transition-state theory on r2SCAN+rVV10 run on amorphous SiO2 with 4.1 OH per nm², reaction [C4H10O2Si]H* + HfCl4 → [C4H10O2Si]HfCl3* + HCl at a full inhibitor layer of butyltrihydroxysilane (bound by Si(nBu)(OH)3 + H* → SiC4H11O2* + H2O; 2.8 per nm²), 1.45 nm² cell, gas at 10 Pa (remark: not checked against measurements; one patch of a glass that a learned potential made; the slab has a lower form; with estimated vibrations) finished: Arrhenius activation energy at 250 °C, relative to the adsorbed state = 0.81 eV, log10 of the prefactor of the reaction from the adsorbed state in s⁻¹ at 250 °C = 13.1, base-10 logarithm of the unimolecular rate constant from the adsorbed state in s⁻¹ at 250 °C = 5.3, decadic logarithm of the reverse reaction rate constant, k in s⁻¹, at 250 °C = 12.1, Arrhenius activation energy for desorption of the gaseous product at 250 °C = 0.30 eV, log10(ν_des / s⁻¹) of the gaseous product at 250 °C = 15.6
transition-state theory on optB88-vdW//r2SCAN+rVV10 run on amorphous Si3N4 with 4.3×10¹⁴ cm⁻² NH2 and 4.3×10¹⁴ cm⁻² NH, reaction N-H* + MoCl5 → N-MoCl4* + HCl at a full inhibitor layer of butanoic acid (bound by nPrCOOH + NH2* → C4H7O2* + NH3; 4.3 per nm²), less one molecule per cell,, cell footprint 1.16 nm², gas pressure set to 10 Pa (remark: not checked against measurements; from a constrained structure, not a true saddle; its edge-sharing tetrahedra may be unusually reactive; one patch of a glass that a learned potential made; the slab has a lower form; the true top may be higher; with estimated vibrations) finished: Arrhenius activation energy at 400 °C, relative to the adsorbed state = 1.29 eV, base-10 logarithm of the unimolecular rate constant from the adsorbed state in s⁻¹ at 400 °C = 3.5, log10 of the reaction probability per impingement at T = 400 °C = -7.8
transition-state theory on optB88-vdW//r2SCAN+rVV10 run on bare Ru(0001) surface, reaction Hf(OiPr)4 → C12H27HfO4* + H* (by C-H scission; Hf(OiPr)4 = tetraisopropoxohafnium) at a full inhibitor layer of butanethiol (bound by BuSH → C4H9S* + ½ H2; 5.7 per nm²), cell footprint 1.57 nm², gas pressure set to 10 Pa (remark: not checked against measurements; from a constrained structure, not a true saddle; the inhibitors move aside, over an unknown barrier; with estimated vibrations) finished: Arrhenius activation energy at 250 °C, relative to the adsorbed state = 3.82 eV, base-10 logarithm of the unimolecular rate constant from the adsorbed state in s⁻¹ at 250 °C = -25.4, log10 of the reaction probability per impingement at T = 250 °C = -35.5
transition-state theory on r2SCAN+rVV10 run on bare W(110), reaction Mo(PhEt)2 → C16H19Mo* + H* (by C-H scission; Mo(PhEt)2 = bis(ethylbenzene)molybdenum) at a full inhibitor layer of (dimethylamino)trimethylsilane (bound by SiMe3(NMe2) → SiC5H14N* + ½ H2; 2.0 per nm²), less one molecule per cell,, 1.48 nm² cell, gas at 10 Pa (remark: not checked against measurements; with estimated vibrations) finished: Arrhenius activation energy at 250 °C, relative to the adsorbed state = 0.08 eV, log10 of the prefactor of the reaction from the adsorbed state in s⁻¹ at 250 °C = 13.1, base-10 logarithm of the unimolecular rate constant from the adsorbed state in s⁻¹ at 250 °C = 12.3, decadic logarithm of the reverse reaction rate constant, k in s⁻¹, at 250 °C = 3.3
transition-state theory on rev-vdW-DF2//r2SCAN+rVV10 run on amorphous Al2O3 with 7.2 OH/nm², reaction O-H* + HfCp2Me2 → O-Hf(C5H5)2Me* + CH4 (HfCp2Me2 = bis(cyclopentadienyl)dimethylhafnium), cell footprint 1.11 nm², gas pressure set to 10 Pa (remark: this method missed its lab check on sticking probabilities; includes a surface proton's move; one patch of a glass that a learned potential made; the slab has a lower form) finished: Arrhenius activation energy at 250 °C, relative to the adsorbed state = 0.11 eV, base-10 logarithm of the unimolecular rate constant from the adsorbed state in s⁻¹ at 250 °C = 12.0